Simulation summary

Task: estimate the PBEsol ΔSCF on HSE06 geometries result for an N atom (bonded to 2 Si at 1.63 to 1.64 Å with an angle of 153°; 0.0 Å from the defect's centre; 4.5 Å into the amorphous Si2N2O from the interface) at an N dangling bond (backed by two Si) (charge -1; 4.5 Å into the amorphous Si2N2O from the interface) in a stack of Si2N2O film on the Si(001) substrate (remark: atoms' shifts narrowly missed their lab check; one small model of the interface).
Answer: N 1s core-level shift relative to the same atom in the defect-free structure -3.05 eV, N 1s core-level shift in the initial-state approximation, with respect to the same atom in the absence of the defect -2.52 eV and final-state (screening) contribution to the N 1s binding energy shift relative to the same atom in the defect-free structure -0.53 eV

Q: What does r2SCAN+rVV10 give for ZrO2:Ti (18.8 cat%) in the monoclinic P21/c phase (stress-free, one quasi-random Zr26Ti6O64 cell)?
A: The ρ is 5.602 g/cm3 and the effective polar-mode frequency is 335 cm⁻¹.

Q: What does rev-vdW-DF2 with HSE06 band edges give for a substitutional aluminum impurity (AlSi) in Si (with the pure elements as reservoirs) (remark: not checked against measurements)?
A: The midgap formation energy is 0.76 eV and the preferred defect charge q with the electron chemical potential at mid-gap is -1 e.

Task: estimate the DFT-PBEsol result for the band of the antisymmetric deformation of CH3 bonded to Si (6 modes per cell) at the reacting site after the step Ge-H* + SiMe3(NMe2) → Ge-SiMe3* + HNMe2 on H-saturated Ge(100)-2×1 (two H per dimer, one on each Ge) (1.3 nm² cell) (remark: not checked against measurements; the product may have lower forms; rough, from few k-points).
Answer: in-plane IR intensity per cell (x + y) 42 km/mol

Task: estimate the ωB97M-V//ωB97X-D3(BJ) result for F⁻ production by DEA to gas-phase HfF3Cl with HfF2Cl as the neutral fragment (remark: not checked against measurements).
Answer: thermodynamic threshold (T = 0 K) 3.58 eV

Q: What does ωB97M-V//ωB97X-D3(BJ) give for the gas-phase dissociation Zr(OMe)4⁻ → Zr(OMe)3 + OCH3⁻ (remark: not checked against measurements; the ion is at best metastable)?
A: The E_diss at 0 K is 2.81 eV.

Q: What does r2SCAN with a full core hole give for an O atom (neighbours Ga at 1.92 Å (which has 4 O), Ga at 1.94 Å (4 O), Zn at 2.00 Å (3 O), Zn at 2.34 Å (4 O); 2.68 Å from the defect) at an O vacancy (charge 0; the missing O was bonded to 2 In and 2 Zn; nearest metals In at 1.7 Å, Zn at 1.9 Å, In at 2.1 Å, Zn at 2.1 Å and Ga at 3.4 Å) in underdense amorphous InGaZnO4 of density 5.24 g/cm³ (1 eV broadening, energy scale calibrated to ZnO's measured peak) (remark: such values missed their lab check; a learned potential made the glass)?
A: The X-ray absorption onset E_onset at the O K edge (0.25 Mb criterion) is 532.40 eV, the normalized first moment of the O K-edge XAS spectrum over 528–548 eV is 538.80 eV, the O K-edge XANES peak energy (peak 1 of 3) is 534.1 eV, the energy position of oxygen K-edge XANES peak 2 of 3 is 539.5 eV and the energy of the 3rd of 3 absorption maxima at the oxygen K edge is 542.1 eV.

Task: estimate the scalar-relativistic r2SCAN result for an isolated pair of neutral Cr and Sr atoms (lowest electronic state found, spin-unrestricted).
Answer: net number of unpaired electrons at 0.6 Å 0.00, net number of unpaired electrons at 0.7 Å 0.00, net number of unpaired electrons at 0.8 Å 0.00, net number of unpaired electrons at 0.9 Å 0.00, net number of unpaired electrons at 1 Å 2 and net number of unpaired electrons at 1.1 Å 2

Q: What does rev-vdW-DF2//r2SCAN+rVV10 give for the reaction SiH2I2 → SiH2I* + I* at a full inhibitor layer of butanethiol (bound by BuSH → C4H9S* + ½ H2; 6.1 per nm²), less one molecule per cell, on bare Cu(111) (1.48 nm² cell) (remark: not checked against measurements)?
A: The reaction energy to the adsorbed products, relative to the separated reactants is -0.29 eV.

Q: What does r2SCAN+rVV10 give for Hf0.5Zr0.5O2:Si (6.25 cat%) in the monoclinic P21/c phase (clamped to the polar phase's (111) plane at -2% biaxial strain, in its own lowest orientation, one quasi-random Hf15Zr15Si2O64 cell) (remark: the monoclinic phase is strongly distorted)?
A: The O effective coordination number is 3.0 and the mean bond length around O is 2.070 Å.

Q: What does HSE06-D3//r2SCAN+rVV10 give for HF(ads) on dehydrated amorphous SiO2, 1.4 free OH per 100 Å², strained Si exposed (coverage 0.69 per nm², intact) (remark: the same calculation in r2SCAN+rVV10 missed its lab check; one small patch, and a learned potential made the glass; the surface is metastable, as it has a lower form)?
A: The adsorption energy (negative if bound) is -0.67 eV.

Q: What does rev-vdW-DF2//r2SCAN+rVV10 give for the reaction [C5H7O2]* + HfCp(OMe)3 → OMe* + [C5H7O2]Hf(C5H5)(OMe)2 (HfCp(OMe)3 = (cyclopentadienyl)trimethoxohafnium) at a full inhibitor layer of acetylacetone (enol) (bound by Hacac + NH2* → C5H7O2* + NH3; 3.4 per nm²) on non-crystalline Si3N4 with 4.3 surface NH2 and 4.3 surface NH per square nanometer (1.16 nm² cell) (remark: not checked against measurements; from a constrained structure, not a true saddle; its edge-sharing tetrahedra may be unusually reactive; one patch of a glass that a learned potential made; the slab has a lower form)?
A: The transition-state energy referenced to the reactants at infinite separation is 3.68 eV and the reaction barrier from the adsorbed state is 4.46 eV.

Q: What does r2SCAN+rVV10//PBE0-D3(BJ) give for the gas-phase reaction cyclo[C(CH2)CHCHCHCH] → cyclo[C(CH)CHCHCHCH] + H?
A: The reaction enthalpy at 298 K is 447.4 kJ mol⁻¹.

Task: estimate the DFT-r2SCAN result for an In atom (bonded to 4 O and 1 H; to 4 O without the defect; 1.88 Å from the defect) at an O vacancy holding two H (charge 0; as two H on metals; the missing O was bonded to 2 In and 1 Ga; nearest metals Ga at 1.8 Å, In at 2.1 Å, Zn at 3.0 Å, In at 3.2 Å and Zn at 3.4 Å) in amorphous indium gallium zinc oxide with an atomic ratio of In:Ga:Zn = 5:1:6 (remark: not checked against measurements; a learned potential made the glass; includes a lasting rearrangement of the glass; with the core hole its sign may differ).
Answer: initial-state chemical shift of the In 1s binding energy from its mean in the defect-free film 0.40 eV and initial-state ΔBE(In 1s) vs. the same atom without the defect 0.42 eV

Task: estimate the r2SCAN + SOC + Boltzmann transport with a constant relaxation time result for Pt7Cu (Fm-3m) (r2SCAN structure) (remark: the same calculation in r2SCAN missed its lab check on Hall coefficients for a constant mean free path; the mean Hall coefficient's sign depends on the scattering that is assumed).
Answer: ordinary R_H at 295 K (low-field limit, negative if electron-like) 0.002 ×10⁻¹⁰ m³/C

Task: estimate the DFT-r2SCAN result for an O atom (bonded to 2 In and 1 Ga; 2.67 Å from the defect) at interstitial H (charge +1; as a hydroxyl; nearest metals Ga at 2.4 Å, In at 2.4 Å, Ga at 2.6 Å, Ga at 2.6 Å and In at 2.8 Å) in amorphous In-Ga-O with In:Ga = 2:1 (remark: such values missed their lab check; a learned potential made the glass; includes a lasting rearrangement of the glass).
Answer: C_Q (e²qQ/h) of ¹⁷O 4.11 MHz and EFG asymmetry parameter η 0.16